DFT results

crystal & functional & largest atomic moment [μB] & magnetisation [T] & lead of parallel spins over the best other order [meV per magnetic atom] \\
\hline
CrVO4-type TiPO4 & r2SCAN+rVV10 & 0.65 & 0.00 & -49 \\